Crystal	Symmetry	Case	Theory	Remark	Result
CH<sub>3</sub>CH<sub>2</sub>I(a) → CH<sub>2</sub>CH<sub>2</sub>I(a) + H(a) on the Co(0001) facet	-	-	harmonic transition-state theory on optB88-vdW//rev-vdW-DF2	the same calculation in rev-vdW-DF2 missed its lab check on barriers; the path may rise further; only an estimate, as no saddle converged; a reactant or product has no intact minimum; further bonds break past the saddle	log10 of the forward rate constant in s⁻¹ (200 °C) 9.3; log10 of the forward rate constant in s⁻¹ (300 °C) 9.8; log10 of the forward rate constant in s⁻¹ (400 °C) 10.1; log10 of the reaction probability per collision from the gas (300 °C) 0.0
vitreous SrTiO<sub>3</sub>	-	reaction Ti-O + NH3 → Ti-NH2 + H-O of one molecule with one Ti-O bond, lowest found in a search over such bonds	rev-vdW-DF2 on r2SCAN+rVV10 geometries	barely checked against measurements; a learned potential made the glass; probably about 0.2 eV too low, to judge by coupled cluster on molecules; the search is unsure in glasses with a metal; the attacked bond doesn't fully break	transition-state energy (relative to the free gas and the empty glass) 0.31 eV
OH(ad) on a Rh(111) slab preloaded with 1.3 acac ligands per nm²	-	1.57 nm² cell, acac: acetylacetonate	rev-vdW-DF2	-	shortest bond from adsorbate O to surface Rh 2.11 Å; O-H bond length within the adsorbate 0.99 Å
reaction Ir(MeCp)(cod)* → Ir(cyclo[CH2CH2CHCHCH2CHCHCH])(MeCp)* + H* on Ir(100)	-	cod: 1,5-cyclooctadiene	harmonic transition-state theory on r2SCAN+rVV10//rev-vdW-DF2	the same calculation in rev-vdW-DF2 missed its lab check on barriers; an adsorbate's ring lies on the surface, and has nearly left its metal; close to its periodic image, so may depend on the cell's size	log10 of the backward rate constant in s⁻¹ (300 °C, per site at unit coverages) -25.7
tantalum nitride (Ta<sub>4</sub>N<sub>3</sub>)	I4/mmm, #139	Al-for-Ta substitution, vacancy-ordered rock-salt structure, the lowest of the inequivalent sites	RPBE on r2SCAN geometries	not checked against measurements	solution energy (against bulk Al and bulk Ta) 0.78 eV
gaseous OsS2	-	name: osmium disulfide	binary-encounter-Bethe (BEB) theory on G0W0 levels//ωB97X-D3(BJ)	not checked against measurements	peak total electron-impact ionization cross section 13.9 Å²; electron energy at the peak of the ionization cross section 62 eV
rutile TiO2	P42/mnm	Tc on Ti's site, charge +1, spin 1, about C2 symmetry, nucleus: O with 2 Ti at 1.95 to 1.96 Å and 1 Tc at 1.99 Å, 1.99 Å from the atom with the most spin, mean of 2 alike	r2SCAN on HSE06 geometries	-	net spin on the atom (in its Voronoi cell) 0.092 electrons
amorphous oxide with a metal composition of In:Ga:Zn = 2:1:3	-	In atom (bonded to 7 O; to 6 O without the defect; 3.81 Å from the defect) at an O vacancy holding two H (charge 0; as two H on metals; the missing O was bonded to 1 Ga and 3 Zn; nearest metals Zn at 1.9 Å, Zn at 2.0 Å, Zn at 2.5 Å, Ga at 3.2 Å and Zn at 3.3 Å)	HSE06 on r2SCAN geometries	such values missed their lab check, which had only other elements; a learned potential made the glass	quadrupole coupling C_Q of ¹¹⁵In -222 MHz
BaF<sub>2</sub>(111) surface	-	reaction Ba* + 2 F* + HCOOH(g) → Ba vacancy + BaF(HCOO)(g) + HF(g) at a top Ba atom (originally bonded to 7 F), 1.48 nm² cell	rev-vdW-DF2//r2SCAN+rVV10	r2SCAN+rVV10 missed its lab check on which materials etch	overall reaction energy per atom removed 5.29 eV
Si-I	-	pair made of a substitutional Te impurity and a vacancy, charge 0, spin 1, about C3v symmetry, nucleus: Si with 4 Si at 2.35 to 2.37 Å, 2.37 Å from the atom with the most spin, mean of 6 alike	DD-PBE0 on HSE06 geometries	the ground state is unsure; the isotropic part lacks core polarization	isotropic ²⁹Si hyperfine coupling a -9.46 MHz; axial ²⁹Si hyperfine coupling b (A∥ = a + 2b) -2.32 MHz
As vacancy near the Al<sub>2</sub>O<sub>3</sub>/In<sub>0.5</sub>Ga<sub>0.5</sub>As(001) interface with As termination	-	3.8 Å into the In0.5Ga0.5As from interface 1, the upper As-terminated (001) face of In0.5Ga0.5As against Al2O3, at a site bonded to 2 Ga + 2 In	DFT-HSE06	one site in one model; one charge is only metastable; includes a wider rearrangement of the stack; this method missed its lab check; includes rebonding	vertical level above valence band of In0.5Ga0.5As (charge 0 to +1) -0.01 eV; relaxation energy after the vertical transition (charge 0 to +1) 0.60 eV; mass-weighted displacement ΔQ between the charge states (+1/0) 17.7 amu^½ Å
decomposition of surface-bound MoO<sub>2</sub>F<sub>2</sub> to surface-bound MoO<sub>2</sub>F and F on Mo(110) with 14.3 coadsorbed Al atoms per nm²	-	1.12 nm² cell	harmonic transition-state theory on optB88-vdW//rev-vdW-DF2	the same calculation in rev-vdW-DF2 missed its lab check on clean surfaces' barriers; an adsorbed state may be short-lived; it may split as it lands; may be too fast, as any rise to the separated fragments isn't counted	log10 of the forward rate constant in s⁻¹ (200 °C) 12.6; log10 of the forward rate constant in s⁻¹ (300 °C) 12.6; log10 of the forward rate constant in s⁻¹ (400 °C) 12.6
reaction Ti(CH3)(Cp)* → Ti(CH3)* + (Cp)* on Si/Ti-terminated Ti5Si3(0001)	-	-	harmonic transition-state theory on RPBE//rev-vdW-DF2	the program warned about an electronic state; the saddle has no imaginary mode on a rigid slab	log10 of the forward rate constant in s⁻¹ (200 °C) 3.8; log10 of the forward rate constant in s⁻¹ (300 °C) 5.4; log10 of the forward rate constant in s⁻¹ (400 °C) 6.6; log10 of the backward rate constant in s⁻¹ (300 °C, per site at unit coverages) 6.5
cerium-doped ZrO<sub>2</sub>, antipolar orthorhombic phase (Pbca), dopant concentration 12.5% of cation sites	-	clamped to the polar phase's (001) plane at +2% biaxial strain, in its own lowest orientation, one quasi-random Zr28Ce4O64 cell	DFT-PBEsol	not checked against measurements	energy relative to the polar Pca21 film -7.3 meV per formula unit
a single Fe adatom on bare NiSi(010), in the setting Pnma, whose b is the shortest axis	-	-	r2SCAN+rVV10	this method missed its lab check on barriers; probably depends on the cell's size; functionals disagree on its spin; the thin slab distorts; the surface is metastable, as it has a lower form	hopping diffusion barrier in the easiest direction 1.015 eV; hopping diffusion barrier in the second easiest direction 1.700 eV
wurtzite AlN(0001) capacitor with Ru(0001) electrodes under short-circuit boundary conditions	-	8 cation planes thick, hcp Ru strained to fit the film, abrupt single-domain model, with 1/3 H added for each outermost cation at its top interface, polarized toward the top interface, at the interface that the polarization points away from	r2SCAN+rVV10	not checked against measurements	distance from the film's outermost cations to the electrode's first plane 2.64 Å; buckling of the electrode's first plane 0.06 Å; Bader charge of the nearer half of the electrode 2.90 e/nm²; mean Bader charge of the film's outermost N -2.08 e; greatest height of the film's N beyond its outermost cations 0.63 Å
the gas-phase oxygen transfer Mo(CH2CHCHCH2)2 + N2O → MoO(CH2CHCHCH2)2 + N2	-	-	ωB97X-D3(BJ)	-	activation entropy at 298 K and 1 bar (from separated reactants, singlet path) -183.7 J/(mol K); zero-point contribution to the activation enthalpy (from separated reactants, singlet path) 9.1 kJ/mol
W(110), with half a layer of O in threefold hollows (2×1), after adsorbing 10.6 F per nm²	-	removal of one surface atom as WO2F2(g), 1.13 nm² cell	rev-vdW-DF2//r2SCAN+rVV10	not checked against measurements; a rebuilt layer, which a real surface needn't reach; an upper bound	removal energy (at the easiest site found, with any ligands taken from the surface) 3.16 eV
tantalum nitride (Ta<sub>4</sub>N<sub>5</sub>)	I4/m, #87	Ir at an interstitial site	PBEsol on r2SCAN geometries	not checked against measurements	solution energy (against bulk Ir) 4.33 eV
amorphous In-Ga-Zn oxide (In:Ga:Zn = 10:1:1)	-	In atom (bonded to 5 O at 2.08 to 2.21 Å), defect-free, quenched sample 7	DFT-r2SCAN	such values missed their lab check, which had only other elements; a learned potential made the glass	quadrupole coupling C_Q of ¹¹⁵In -184 MHz; field-gradient asymmetry η 0.66
aluminum nitride (AlN)	P6<sub>3</sub>mc, #186	Cd on Al's site at the threading mixed (a+c) dislocation, Burgers vector 1/3⟨11-23⟩, line along [0001], glide plane (1-100), lowest core structure found, one defect per 10.0 Å of line	dielectric-dependent r2SCAN hybrid on r2SCAN geometries	the same calculation in r2SCAN missed its lab check in Si; may not be converged with the cell's size	binding energy to the dislocation (positive if they attract, charge -1) 2.35 eV
zinc blende GaSb	F-43m, #216	Bi-for-Ga substitution	r2SCAN+rVV10	-	Bader charge of the Bi atom (defect charge +2) 0.18 e; Bader charge of the Bi atom (defect charge +1) 0.24 e; Bader charge of the Bi atom (defect charge 0) 0.32 e
baddeleyite-type HfO<sub>2</sub>	-	pair made of an Al-for-Hf substitution and a S-for-O substitution, charge 0, spin 1/2, on the O site with 3 Hf at a mean 2.08 Å, about C1 symmetry, nucleus: Hf with 7 O at 2.04 to 2.27 Å, 3.53 Å from the atom with the most spin	r2SCAN on HSE06 geometries	this charge is never the stable one; the isotropic part lacks core polarization	isotropic ¹⁷⁷Hf hyperfine coupling a -9.47 MHz; axial ¹⁷⁷Hf hyperfine coupling b (A∥ = a + 2b) 0.42 MHz
4H-SiC	P63mc	Ti on Si's site next to interstitial O, 4H polytype, charge +1, spin 1/2, on the quasi-cubic site of Si, about Cs symmetry, nucleus: Ti with 1 O at 1.93 Å and 5 C at 1.97 to 2.83 Å, part of the defect, 2.35 Å from the atom with the most spin	DFT-HSE06	transition-metal guests' couplings missed their lab check; the orbital term is left out, and may be large	axial ⁴⁷Ti hyperfine coupling b (A∥ = a + 2b) 2.48 MHz